Crystal; Space group; System; Method; Remark; Result
CrRh3; Pm-3m; Cd substituting for Rh, 1 in 24; r2SCAN meta-GGA; doubtful; "density of states within about 0.4 eV of the Fermi level 1.003 states/eV per atom; spin polarisation near the Fermi level 22.73 %; net spin moment of the cell 14.33 μB; largest spin moment on one atom 2.912 μB"
HfPo; P63/mmc; neutral Po vacancy, 36-atom cell; r2SCAN meta-GGA; -; "mean outward shift of the defect site's first shell of neighbours -0.242 Å; largest shift of a host atom 0.627 Å"
Ni₂Co₃RuSi₄; P2/m; -; MACE-MPA-0 (machine-learned potential); -; bulk modulus 203 GPa
Y8FeGa2; C2/m; (110) surface, 9.5 Å film; HSE06 hybrid DFT; doubtful: it includes the strain energy of another functional's geometry; surface energy 1.04 J/m2
CuAl₇; Cm; In_Al (next to 8 Al and 4 Cu), 1-in-42 replacement; DFT-LDA; -; density of states within about 0.4 eV of the Fermi level 0.346 states/eV per atom
Sr₃Cu₂O₇; I4/mmm; -; r2SCAN meta-GGA; -; density of states within about 0.4 eV of the Fermi level 0.485 states/eV per atom
V2MoPd; -; (110) film, about 11 Å thick, with Pt for the outermost Pd; HSE06 hybrid DFT; -; density of states within about 0.2 eV of the Fermi level 0.647 states/eV per atom
hcp Fe; P63/mmc; Ge substituting for Fe, 1 in 36; r2SCAN meta-GGA; -; "density of states within about 0.4 eV of the Fermi level 0.937 states/eV per atom; spin polarisation near the Fermi level -68.79 %; net spin moment of the cell 96.85 μB; largest spin moment on one atom 2.914 μB"
Ti₆Ir₇Al₁₆; Fm3̄m; Zn_Al (13-fold site), 1-in-16 replacement; r²SCAN+D3(BJ)-ATM+SOC; doubtful; density of states within about 0.4 eV of the Fermi level 0.541 states/eV per atom
Mg₆IrBi₂; P31m; V_Mg⁰ (8-fold site), 27-atom simulation cell; GGA-PBEsol; -; largest shift of a host atom 0.650 Å
Pd₂AuZn; -; film with its surfaces parallel to the (110) planes, ~9 Å thick, outermost Au replaced by Ag; HSE03; -; density of states within about 0.2 eV of the Fermi level 0.209 states/eV per atom
Ag5Al4; I4/mmm; (110) surface, 12.3 Å film; PET-OMat-S (machine-learned potential); -; surface energy 0.88 J/m2
alpha-CuAlBr₄; -; -; GAM; doubtful: it includes the strain energy of another functional's geometry; formation energy -0.77 eV/atom
GeSbTe₃; -; atomically thin sheet; HSE12; -; density of states within about 0.4 eV of the Fermi level 0.382 states/eV per atom
BaRh₄Si₄; I4/m; Ge_Si, 1-in-12 replacement; r2SCAN meta-GGA; -; "lattice constant a 8.730 Å; lattice constant c 4.142 Å; mean distance from the doped site to its 6 nearest neighbours 2.483 Å; change in volume per atom 0.676 %"
Y₄ZnGa₃(100); Imm2; 7.9 Å thick film; PET-OMAD-S (machine-learned potential); -; surface energy 1.14 J/m2
TaW₄Mo; P2₁/m; Zr_Ta, 1-in-4 replacement; r2SCAN meta-GGA; -; "lattice constant a 5.520 Å; lattice constant b 4.510 Å; lattice constant c 7.838 Å; mean distance from the doped site to its 8 nearest neighbours 2.804 Å; change in volume per atom 0.685 %"
TlCNS(010); Pbcm; 10.0 Å thick film; r2SCAN meta-GGA; -; surface energy 0.17 J/m2
GeSb2Te4; R3m; Cd substituting for Sb (site 1 of 2), 1 in 8; r²SCAN+rVV10; -; "lattice constant a 4.209 Å; lattice constant c 42.37 Å; mean distance from the doped site to its 6 nearest neighbours 3.014 Å; change in volume per atom -1.850 %"
Ag₂GeTe₃(010); Cc; 13.3 Å thick film; GGA-PBEsol; -; electron affinity 4.59 eV
BaSr₄O₅; C2/m; -; HSE06 hybrid DFT; -; "lattice constant a 12.28 Å; lattice constant b 3.693 Å; lattice constant c 9.081 Å; β of the conventional cell 119.5 °"
Rh₂Co₃; I4/mmm; -; GGA-PBEsol; -; "lattice constant a 2.599 Å; lattice constant c 17.43 Å; density 10.80 g/cm³; mean distance to the nearest neighbour 2.487 Å; shortest distance between two atoms 2.430 Å"
Fr₃IrF₆; Fm3̄m; Irᵢ⁰, 30-atom simulation cell; r2SCAN meta-GGA; doubtful: differences from other cells or methods may come from unequal k-meshes, smearings or other settings; largest spin moment on one atom 0.703 μB
TiMo₃(010); P2₁/m; 8.8 Å thick film; HSE06 hybrid DFT; -; work function 4.56 eV